Calculated properties

Calculations on Fe5Al2 (R-3m) with r²SCAN yield a unscreened plasma energy of free electrons of 5.97 eV, a least unscreened plasma energy over polarisations of 5.65 eV, a plasmonic quality −ε1/ε2 at 633 nm of 0.22, a sunlight absorbed by an opaque piece of 38 %, a daylight through a 10 nm film of 28 % and a mean interband ε2 from 800 to 2500 nm of 22. With r²SCAN, we obtain for tetragonal Pd12InBi3 (No. 123) a colour CIELAB (L*) of 85, a colour CIELAB (a*) of 0.00, a colour CIELAB (b*) of 1 and a colour CIELAB (C*) of 1. With r2SCAN+rVV10, we obtain for monoclinic AuTe2Br (No. 8) a states at the Fermi level per eV per atom of its element (Au 5d) of 0.035, a states at the Fermi level per eV per atom of its element (Te 5s) of 0.004, a states at the Fermi level per eV per atom of its element (Te 5p) of 0.090 and a states at the Fermi level per eV per atom of its element (Br 4p) of 0.035. With r2SCAN+U, we obtain for trigonal Ba3Fe2ZrO8 (No. 164) a distance to the next valence band of its spin of 0.03 eV. Calculations on D019 MoIr3 with r²SCAN yield a shear modulus of 203 GPa, a Young's modulus of 514 GPa, a Poisson ratio of 0.27, a density of 19.4 g/cm³, a hydrostatic bulk modulus of 366 GPa and a universal anisotropy index of 0.09. With r2SCAN+rVV10, we obtain for CsNaPaS3 (P21/m) an electron density of states mass of 5.9 m_e, an effective density of conduction states at 300 K of 3.6e+20 per cm³, a distance to the next conduction band of its spin of 0.00 eV, a distance to the conduction bottom of the other spin of 0.34 eV, a hole mass of 18 m_e and a hole density of states mass of 12 m_e. With HSE, we obtain for monoclinic Sr2YTcO6 (No. 14) a computed least direct gap of 1.44 eV. With r2SCAN+rVV10 shifted to the HSE06 gap, we obtain for BaS3 (P-421m) a refractive index at 589 nm (across c) of 2.59 and a refractive index at 589 nm (along c) of 2.41. With r2SCAN+U shifted to the HSE06 gap, we obtain for monoclinic CrTaO4 (No. 14) a refractive index at long wavelengths of 2.22, an electronic permittivity of 4.91, a refractive index at 589 nm of 2.28, a birefringence at long wavelengths of 0.147, a birefringence at 589 nm of 0.157 and a Abbe number of 25. Calculations on rhombohedral Y8Pt3PTe4 (No. 166) with r2SCAN+rVV10 yield an electrons per atom (filled shells, Te 5s) of 1.7, a band centre from the Fermi level (filled shells, Te 5s) of -12.05 eV, an electrons per atom (filled shells, Te 5p) of 4.6 and a band centre from the Fermi level (filled shells, Te 5p) of -3.62 eV. With r²SCAN, we obtain for orthorhombic La5ScAg6 (No. 71) a bulk modulus of 55 GPa. Calculations on orthorhombic La4Bi2SeS (No. 74) with r2SCAN+rVV10 yield a band centre from the Fermi level (filled shells, Bi 6p) of -2.20 eV, an electrons per atom (filled shells, Se 4p) of 4.5, a band centre from the Fermi level (filled shells, Se 4p) of -4.38 eV, an electrons per atom (filled shells, S 3p) of 4.6 and a band centre from the Fermi level (filled shells, S 3p) of -4.52 eV. With r²SCAN, we obtain for rhombohedral Li2ScIO6 (No. 146) an electron mass (in the ab plane) of 1.2 m_e and an electron mass (along c) of 0.98 m_e. With r²SCAN, we obtain for trigonal CaTiPt2Ga2 (No. 164) an electrons per atom (filled shells, Ti 3d) of 2.8, a band centre from the Fermi level (filled shells, Ti 3d) of -2.05 eV, an electrons per atom (filled shells, Pt 5d) of 9.0, a band centre from the Fermi level (filled shells, Pt 5d) of -3.57 eV, an electrons per atom (filled shells, Ga 4s) of 1.3 and a band centre from the Fermi level (filled shells, Ga 4s) of -6.69 eV. With r²SCAN, we obtain for rhombohedral Ca4RhAu3 (No. 166) a formation energy of -0.70 eV/atom. Calculations on orthorhombic YRhSb (No. 62) with r²SCAN yield a volume of 21.2 Å³/atom.